First-principles data

Within DFT-HSE06, interstitial carbon close to the interface of SiO₂ with the (1-100) face of 4H-SiC (interface 2, 0.6 Å into a-SiO₂, charge +2: bonded to 1 O + 1 Si, charge -2: bonded to 3 Si) (remark: one site in one model) is found to have a net spin moment, q = +1 of 1 μ_B, a d(C–O), shortest bond of the C atom, q = +1 of 1.164 Å, an IAO charge on the carbon atom (q = +1) of 0.01 e and a largest local magnetic moment by Hirshfeld analysis, on O, charge state +1 of 0.37 μ_B. Within DFT-r2SCAN, an interstitial Rh atom in a-SiOₓ (x = 1.5) (net charge 0, mean of per-cell minimum-energy sites) (remark: the glass is a bond-switching model) is found to have a total spin moment of the cell of 1 μ_B.